Calculated properties

r2SCAN+D3(BJ) gives Ag$_2$TeBr$_6$ [R$\bar{3}$, rhombohedral] a mass density of 5.188 g/cm^3, an average nearest-neighbor distance ⟨d$_{NN}$⟩ of 2.753 Å, a lattice parameter along the a axis of 7.023 Å, a unit-cell parameter c of 18.50 Å and an average distance from the Br site to its 3 nearest neighbors of 2.831 Å.
MACE-MPA-0 (machine-learned potential) gives Rb$_2$Li$_2$ThO$_4$ [C2/m, monoclinic] (ε$_{biax}$ = +1.5% in the (010) plane) a strain energy E$_s$ of 2.621 meV per atom and an average in-plane stress (tensile positive) of 1.602 GPa.